DFT results

AlZr₃N₂ in P6₃/mmc
functional: r²SCAN
shear modulus: 123 GPa
Young's modulus: 300 GPa

Sr₃Pd₃In in Cmcm
functional: r²SCAN
shear modulus: 20 GPa
Young's modulus: 52 GPa

Mg₂InAsN₄ in Pmn2₁
functional: r²SCAN
shear modulus: 74 GPa
Young's modulus: 190 GPa

Ba2AgAl7 in P4mm
functional: r²SCAN
shear modulus: 33 GPa
Young's modulus: 83 GPa

Y₂Al₃Si in R3̄m
functional: r²SCAN
shear modulus: 74 GPa
Young's modulus: 174 GPa

Cu₃AsSe₃S in Cm
functional: r²SCAN
shear modulus: 28 GPa
Young's modulus: 75 GPa

CuPd16Se31 in P1
functional: r²SCAN
shear modulus: 26 GPa
Young's modulus: 67 GPa

La₃Pd₇Ge₄ in C2/m
functional: r²SCAN
shear modulus: 40 GPa
Young's modulus: 107 GPa